DFT results

As2Ca2CuO8 (space group C2/m, no. 12)
functional: r2SCAN+U
energy of formation: -2.10 eV/atom

Mo5Ta (space group C2/m, no. 12)
functional: r2SCAN+rVV10, for the best-conducting or the mean polarisation
remark: above a zero of ε1 at 2.06 eV that is too damped to count
energy of the lowest plasmon for the best-conducting or the mean polarisation: 11.11 eV

NPa (space group Fm-3m, no. 225)
functional: r2SCAN+rVV10
width of the hyperbolic range of photon energy: 0.00 eV
chroma C*: 28
lightness L*: 75.6
redness a*: 3
yellowness b*: 28
least plasma energy over polarisations: 4.72 eV

S2Sb2Te (space group C2/m, no. 12)
functional: HSE
calculated band gap: 1.46 eV